Computed values

HSE06 ΔSCF on r²SCAN+rVV10 geometries gives a Cl atom (bonded to B, and to Hf of the surface) of intact adsorbed BCl3 on hydroxylated monoclinic HfO2(001), with 7.6 bridging OH per nm² (coverage 0.95 per nm²) (remark: not checked against measurements) an EB(Cl 2p3/2) − EB(Cl 2p3/2, Cl bonded to B in BCl3 gas) of -2.49 eV.